First-principles data

PBE+SOC predicts that wurtzite beryllium telluride (-0.75% [11-20] uniaxial strain) has a volume per atom of 22.5 Å³ per atom.